Computed values

β-trisilicon tetranitride, Rh_i defect, most favourable atomic arrangement for each defect charge; DD-r²SCAN (remark: not checked against measurements); relaxation volume in charge state 0: 3.1 Å^3
TaN(001)/a-HfO2/TaN(001) stack with 4.8 extra O atoms per nm², Hf atom (bonded to 7 O at 2.02 to 2.49 Å; 2.4 Å from the defect's centre; 3.0 Å into the amorphous HfO2 from the electrode's outer plane) at an O vacancy (2.0 Å into the amorphous HfO2 from the electrode's outer plane) in a stack; r²SCAN ΔSCF (remark: atoms' shifts narrowly missed their lab check; one small model of the interface; the stack has a lower, rebuilt form; includes a wider rearrangement of the stack; atoms move off their sites; a lower structure may be missing; a final state screened by an electron from the metal, up to 1 eV under the poorly screened one; the oxide's binding energies are probably too high); ΔE_B(Hf 4f) relative to HfF4 vapor (solid referred to the Fermi level, vapor to the vacuum level): -8.19 eV
Al(acac) adsorbed on Al/Co-terminated CoAl(110), acac: acetylacetonate; rev-vdW-DF2 (remark: this method missed its lab check); E_f (vs. Al(s), CH4(g), H2O(g), H2(g)): 2.04 eV
clean (001)-oriented C54 TiSi2 surface, Si atom (in H7NSi3; bonded to 3 H and N, and to Ti of the surface) of reacted trisilylamine (split into H8NSi3 (on Si and Ti) and H (on Si and Ti)), coverage 0.64 × 10¹⁴ cm⁻²; PBEsol ΔSCF on r²SCAN+rVV10 geometries (remark: not checked against measurements; the thin slab distorts; the surface is metastable, as it has a lower form; other products may be lower); vacuum-referenced Si 2p3/2 BE shift (adsorbate-free substrate's work function added) from the gas-phase SiH3(NSi2H6) value for Si with bonds to 3 H and N: -2.05 eV
IGZO [R3m], Mn_i defect; r2SCAN (remark: the guest may have taken a host atom's site); d_NN(Mn–O) at q = +4: 1.78 Å; d_NN(Mn–O) at q = +3: 1.85 Å
CNC(CH3)NC* dissociation into CH3CNC* and CN* on Rh(111); rev-vdW-DF2 (remark: this method missed its lab check); barrier height from the adsorbed reactant to the transition state: 1.92 eV
one C atom on free-standing monolayer h-BN with a single B vacancy, at the transition state for passing through; r²SCAN+rVV10; magnetic moment from the integrated net spin density: 1 Bohr magnetons
amorphous Ga-Zn mixed oxide with a molar Ga-to-Zn ratio of 2:1, O atom (bonded to 2 Ga and 2 Zn; 3.07 Å from the defect) at interstitial H (charge -1; as H on metal; nearest metals Ga at 1.6 Å, Zn at 1.8 Å, Ga at 2.9 Å, Ga at 3.2 Å and Zn at 3.2 Å); LAK on r²SCAN geometries (remark: such values missed their lab check; a learned potential made the glass; usually not the lowest form at this charge; includes a lasting rearrangement of the glass); ¹⁷O quadrupole coupling constant (C_Q): 3.02 MHz
MoF6 adsorption complex on clean W(110), molecular adsorption, coverage 0.88 nm⁻²; r²SCAN+rVV10 (remark: this method missed its lab check; partly dissociated, with a bond stretched by over 18%; at best metastable, as a reacted form is lower in r2SCAN+rVV10); adsorption energy (negative if bound): -3.31 eV
the gas-phase protolysis WOF4 + N2H4 → WO(NH2NH)F3 + HF; CCSD(T)//ωB97X-D3(BJ) (remark: the same calculation in ωB97M-V missed its lab check on transition metals' reaction enthalpies); H(products) − H(reactants) at 298 K: 6.7 kJ/mol
anatase titanium(IV) oxide, N_O defect, charge 0, spin 1/2, about C2v symmetry, nucleus: N with 3 Ti at 1.98 to 2.07 Å, part of the defect and with the most spin; r²SCAN on HSE06 geometries (remark: this charge is never the stable one); e²Qq/h (¹⁴N): 5.75 MHz; ∫(ρ↑ − ρ↓) dV over the atom's Voronoi cell: 0.811 electrons
bixbyite diindium trioxide, Va_In-H_i complex, most favourable atomic arrangement for each defect charge; DD-r²SCAN (remark: not checked against measurements); defect relaxation volume in charge state -2 at E_F = E_VBM: 3.0 Å^3; relaxation volume of the defect with charge -2, electron chemical potential at the CBM: -8.4 Å^3; minimum dE_f/dε over defect orientations for biaxial tensile strain in the (001) plane, q = -2, E_F at the VBM: -75 meV/%; maximum dE_f/dε over defect orientations for biaxial tensile strain in the (001) plane, q = -2, E_F at the VBM: 7 meV/%; dE_f/dε for uniaxial stress ∥ [110] (ε > 0 in tension, q = -2, E_F = E_VBM, min. over orientations): -34 meV/%; maximum strain derivative of the defect formation energy over orientations, uniaxial tension along [110], charge state -2, Fermi level at the VBM: 35 meV/%